Calculated properties

BiAuCa in F$\bar{4}$3m by LDA -> mean density of states in a window of roughly ±0.2 eV centred on E$_F$ 0.126 states/eV per atom
ordered Ge$_{0.9}$Sn$_{0.1}$ in R3m by PBE -> V/N 25.3 A^3/atom
WIn$_6$O$_{12}$ in R$\bar{3}$, under uniaxial strain of +1% in the [1$\bar{1}$00] direction by HSE06@PBE -> computed band gap 3.55 eV
CdKSb in P6$_3$mc, using the KZnSb cell parameters by PBEsol -> computed band gap 0.00 eV
ordered Ga$_{0.5}$Al$_{0.5}$Sb in C2/m by LDA (remark: without LO-TO splitting) -> maximum zone-center phonon frequency (no LO-TO splitting) 258 cm⁻¹
Ni$_3$EuGe$_2$ in P6/mmm by PBE+U -> V/N 15.9 A^3/atom
AgAuMg$_6$ in P4/mmm, P4/mmm ordering, 33% unlike pairs by r²SCAN+D4 -> mean density of states in a window of roughly ±0.4 eV centred on E$_F$ 0.315 states/eV per atom
ordered Ge$_{0.5}$Si$_{0.5}$O$_2$ in C222$_1$, under uniaxial strain of +2% in the [001] direction by PET-OMat-S (machine-learned potential) -> V/N 15.6 A^3/atom
Fe$_2$BiScO$_6$ in R3 by PBEsol -> E$_{form}$ -1.85 eV atom⁻¹
IrScSi$_3$ in I4mm by RPBE -> computed band gap 0.00 eV
GaIn$_3$Se$_2$S$_2$ in P3m1 by LDA -> computed min. direct gap 0.494 eV
Zr4Co7Ge6 in Im-3m by r2SCAN -> mean density of states in a window of roughly ±0.4 eV centred on E$_F$ 0.436 states/eV per atom